Calculated properties

Crystal	Case	Functional	Remark	Result
vapor-phase conversion of Zn(C2H5)2 to Zn((CH3)3CNH)(C2H5) by protonolysis with (CH3)3CNH2 (byproduct C2H6)	-	ωB97M-V//ωB97X-D3(BJ)	-	reaction enthalpy at 298 K -50.7 kJ/mol; Gibbs energy of reaction at 100 °C and 1 bar -43.4 kJ/mol; Gibbs energy of reaction at 200 °C and 1 bar -40.9 kJ/mol; Gibbs energy of reaction at 300 °C and 1 bar -38.3 kJ/mol; Gibbs energy of reaction at 400 °C and 1 bar -35.6 kJ/mol
vapor-phase conversion of Pt(CH3)2 into PtH(CH3)2(PH2) via PH3 oxidative addition	-	PBE0-D3(BJ)//ωB97X-D3(BJ)	the same calculation in ωB97M-V missed its lab check on transition metals' reaction enthalpies; a species has a lower, rearranged form; strong spin-orbit coupling is left out; a species is a high-lying triplet, not what would really form	reaction enthalpy at 298 K 47.2 kJ/mol
gas-phase protolysis Pt(CH3)3Cp + HBr → Pt(CH3)3Br + CpH	-	PW6B95-D3(BJ)//ωB97X-D3(BJ)	the same calculation in ωB97M-V missed its lab check on transition metals' reaction enthalpies	reaction enthalpy at 298 K 22.4 kJ/mol
gas-phase oxygen transfer Rh(EtCp) + N2O → RhO(EtCp) + N2	-	CCSD(T)//ωB97X-D3(BJ)	the same calculation in ωB97M-V missed its lab check on transition metals' reaction enthalpies	reaction enthalpy at 298 K -338.6 kJ/mol
silyl-transfer reaction NiCl2 + SiHCl3 → Ni(SiCl3)Cl + HCl in the gas phase	-	ωB97M-V//ωB97X-D3(BJ)	not checked against measurements; an atom bridges the metal and another atom in the product	reaction enthalpy at 298 K 99.6 kJ/mol; Gibbs energy of reaction at 100 °C and 1 bar 104.1 kJ/mol; Gibbs energy of reaction at 200 °C and 1 bar 105.3 kJ/mol; Gibbs energy of reaction at 300 °C and 1 bar 106.4 kJ/mol; Gibbs energy of reaction at 400 °C and 1 bar 107.6 kJ/mol
gas-phase protolysis SiH(N(CH3)2)3 + CH3SH → Si(N(CH3)2)3(SCH3) + H2	-	PW6B95-D3(BJ)//ωB97X-D3(BJ)	-	reaction enthalpy at 298 K -60.5 kJ/mol
insertion reaction Sn(CH3)4 + SiCl2 → Sn(SiCl2CH3)(CH3)3 in the gas phase	-	PW6B95-D3(BJ)//ωB97X-D3(BJ)	-	reaction enthalpy at 298 K -192.3 kJ/mol
vapor-phase conversion of Mo(CH2CHCHCH2)2 into Mo(CH2CHCHCH2)2(C2H5)I via CH3CH2I oxidative addition	-	ωB97M-V//ωB97X-D3(BJ)	this method missed its lab check on transition metals' reaction enthalpies; the path may end in a higher isomer of the product	reaction enthalpy at 298 K -158.6 kJ/mol; Gibbs energy of reaction at 100 °C and 1 bar -75.6 kJ/mol; Gibbs energy of reaction at 200 °C and 1 bar -53.2 kJ/mol; Gibbs energy of reaction at 300 °C and 1 bar -30.9 kJ/mol; Gibbs energy of reaction at 400 °C and 1 bar -8.7 kJ/mol
protolytic elimination of H2 from SiHI2OCH3 + CH3OH to form SiI2(OCH3)2 in the gas phase	-	PW6B95-D3(BJ)//ωB97X-D3(BJ)	-	reaction enthalpy at 298 K -104.2 kJ/mol
vapor-phase conversion of ReF6 to Re(N(CH3)2)F5 by protonolysis with HN(CH3)2 (byproduct HF)	-	PW6B95-D3(BJ)//ωB97X-D3(BJ)	the same calculation in ωB97M-V missed its lab check on transition metals' reaction enthalpies; strong spin-orbit coupling is left out	reaction enthalpy at 298 K -85.2 kJ/mol
gas-phase protolysis B(CH3)3 + CH3C(O)OH → B(CH3)2(OC(CH3)(O)) + CH4	-	PW6B95-D3(BJ)//ωB97X-D3(BJ)	-	reaction enthalpy at 298 K -114.1 kJ/mol
protolytic elimination of CH4 from SiHCl(CH3)2 + H2 to form SiH2ClCH3 in the gas phase	-	PW6B95-D3(BJ)//ωB97X-D3(BJ)	-	reaction enthalpy at 298 K -7.7 kJ/mol
gas-phase oxygen transfer Ir(C2H4)(acac) + N2O → IrO(C2H4)(acac) + N2	acac: acetylacetonate	ωB97M-V//ωB97X-D3(BJ)	this method missed its lab check on transition metals' reaction enthalpies; strong spin-orbit coupling is left out	reaction enthalpy at 298 K -272.0 kJ/mol; Gibbs energy of reaction at 100 °C and 1 bar -272.2 kJ/mol; Gibbs energy of reaction at 200 °C and 1 bar -272.5 kJ/mol; Gibbs energy of reaction at 300 °C and 1 bar -273.1 kJ/mol; Gibbs energy of reaction at 400 °C and 1 bar -273.7 kJ/mol
protolytic elimination of HF from GaClF2 + HCl to form GaCl2F in the gas phase	-	PW6B95-D3(BJ)//ωB97X-D3(BJ)	-	reaction enthalpy at 298 K -31.7 kJ/mol
Si(CH2)(CH3)3 + CH4 abstraction channel of the gas-phase Si(CH3)4 + CH3 reaction	-	r2SCAN-D4//ωB97X-D3(BJ)	-	reaction enthalpy at 298 K -14.2 kJ/mol
gas-phase ligand exchange ScCp2Cl + AlCl3 → ScCpCl2 + AlCpCl2	-	ωB97M-V//ωB97X-D3(BJ)	not checked against measurements	reaction enthalpy at 298 K 52.9 kJ/mol; Gibbs energy of reaction at 100 °C and 1 bar 40.0 kJ/mol; Gibbs energy of reaction at 200 °C and 1 bar 36.9 kJ/mol; Gibbs energy of reaction at 300 °C and 1 bar 33.9 kJ/mol; Gibbs energy of reaction at 400 °C and 1 bar 30.9 kJ/mol
insertion reaction HfF4 + SiHCl → Hf(SiHClF)F3 in the gas phase	-	r2SCAN-D4//ωB97X-D3(BJ)	the same calculation in ωB97M-V missed its lab check on transition metals' reaction enthalpies; an atom bridges the metal and another atom in the product	reaction enthalpy at 298 K -113.5 kJ/mol
gas-phase abstraction Ni(EtCp)2 + F → Ni(cyclo[C(CHCH3)CHCHCHCH])(EtCp) + HF	-	PW6B95-D3(BJ)//ωB97X-D3(BJ)	the same calculation in ωB97M-V missed its lab check on transition metals' reaction enthalpies	reaction enthalpy at 298 K -214.9 kJ/mol
vapor-phase conversion of Pt(CH3)2(CO)2 into PtH(CH3)2Br(CO)2 via HBr oxidative addition	-	PBE0-D3(BJ)//ωB97X-D3(BJ)	the same calculation in ωB97M-V missed its lab check on transition metals' reaction enthalpies; the path may end in a higher isomer of the product	reaction enthalpy at 298 K -0.4 kJ/mol
gas-phase protolysis MoO2(acac)2 + H2O2 → MoO2(acac)(OOH) + Hacac	Hacac: acetylacetone (enol), acac: acetylacetonate	r2SCAN-D4//ωB97X-D3(BJ)	the same calculation in ωB97M-V missed its lab check on transition metals' reaction enthalpies	reaction enthalpy at 298 K 16.7 kJ/mol
gas-phase protolysis YCp3 + HCOOH → Y(HCOO)Cp2 + CpH	-	PBE0-D3(BJ)//ωB97X-D3(BJ)	the same calculation in ωB97M-V missed its lab check on transition metals' reaction enthalpies	reaction enthalpy at 298 K -73.5 kJ/mol
protolytic elimination of HCl from Mo(NH2)Cl3 + NH3 to form Mo(NH2)2Cl2 in the gas phase	-	CCSD(T)//ωB97X-D3(BJ)	the same calculation in ωB97M-V missed its lab check on transition metals' reaction enthalpies	reaction enthalpy at 298 K 52.1 kJ/mol
protolytic elimination of H2 from SiH2I2 + HN(CH3)2 to form SiHI2N(CH3)2 in the gas phase	-	PBE0-D3(BJ)//ωB97X-D3(BJ)	-	reaction enthalpy at 298 K -60.3 kJ/mol
vapor-phase conversion of Al(CH3)2Cl to Al(CH3C(O)O)(CH3)2 by protonolysis with CH3C(O)OH (byproduct HCl)	-	ωB97M-V//ωB97X-D3(BJ)	-	reaction enthalpy at 298 K -48.1 kJ/mol; Gibbs energy of reaction at 100 °C and 1 bar -31.7 kJ/mol; Gibbs energy of reaction at 200 °C and 1 bar -27.5 kJ/mol; Gibbs energy of reaction at 300 °C and 1 bar -23.4 kJ/mol; Gibbs energy of reaction at 400 °C and 1 bar -19.5 kJ/mol
vapor-phase ligand metathesis of SiF4 with TiCl4 giving SiClF3 and TiCl3F	-	ωB97M-V//ωB97X-D3(BJ)	not checked against measurements	reaction enthalpy at 298 K 26.0 kJ/mol; Gibbs energy of reaction at 100 °C and 1 bar 16.6 kJ/mol; Gibbs energy of reaction at 200 °C and 1 bar 14.0 kJ/mol; Gibbs energy of reaction at 300 °C and 1 bar 11.2 kJ/mol; Gibbs energy of reaction at 400 °C and 1 bar 8.4 kJ/mol
gas-phase protolysis YCp3 + CH3OH → Y(CH3O)Cp2 + CpH	-	PW6B95-D3(BJ)//ωB97X-D3(BJ)	the same calculation in ωB97M-V missed its lab check on transition metals' reaction enthalpies	reaction enthalpy at 298 K 25.4 kJ/mol
the gas-phase ligand exchange SiHCl3 + BBr3 → SiBrCl3 + BHBr2	-	PBE0-D3(BJ)//ωB97X-D3(BJ)	not checked against measurements	reaction enthalpy at 298 K -16.5 kJ/mol
protolytic elimination of HF from RuO(NH2)2F2 + NH3 to form RuO(NH2)3F in the gas phase	-	PBE0-D3(BJ)//ωB97X-D3(BJ)	the same calculation in ωB97M-V missed its lab check on transition metals' reaction enthalpies	reaction enthalpy at 298 K -3.1 kJ/mol
vapor-phase ligand metathesis of GaH(CH3)2 with SiH4 giving GaH2(CH3) and SiH3CH3	-	PW6B95-D3(BJ)//ωB97X-D3(BJ)	not checked against measurements	reaction enthalpy at 298 K -7.7 kJ/mol
vapor-phase silylation Co(acac)2 + SiH2Cl2 → Co(SiHCl2)(acac) + Hacac	Hacac: acetylacetone (enol), acac: acetylacetonate	PW6B95-D3(BJ)//ωB97X-D3(BJ)	not checked against measurements	reaction enthalpy at 298 K 160.9 kJ/mol
the gas-phase protolysis Si(OCH3)4 + PH3 → CH3OSi(OCH3)(PH2)OCH3 + CH3OH	-	r2SCAN-D4//ωB97X-D3(BJ)	-	reaction enthalpy at 298 K 103.7 kJ/mol
the gas-phase protolysis RhCl(CO)2 + CH3SH → Rh(CH3S)(CO)2 + HCl	-	PW6B95-D3(BJ)//ωB97X-D3(BJ)	the same calculation in ωB97M-V missed its lab check on transition metals' reaction enthalpies	reaction enthalpy at 298 K 2.6 kJ/mol